DFT results

At the DFT-r2SCAN level, tetragonal CsMn4P3 (P4/mmm, No. 123) shows a computed least direct gap of 0.53 eV.